cubic gold (Fm3̄m), Nᵢ; r2SCAN meta-GGA (remark: not checked against measurements); formation energy relative to that of N's most stable site 0.00 eV
tetragonal Ru₂Al₃ (I4/mmm), nitrogen displaced off-center from the aluminum lattice site, Al site, Wyckoff 4e; r2SCAN meta-GGA (remark: not checked against measurements); formation energy relative to that of N's most stable site (extreme Ru-rich limit, where a native defect costs no energy) 0.95 eV; formation energy relative to that of N's most stable site (extreme Al-rich limit, where a native defect costs no energy) 2.37 eV; formation energy relative to that of N's most stable site (chemical potentials midway between their two extremes) 1.66 eV